Computed values

Within DFT (r2SCAN), Ge1 In1 La1 (P6$_3$/mmc) is found to have an electronic DOS in a window of about ±0.2 eV centered on the Fermi energy of 0.311 states/eV per atom.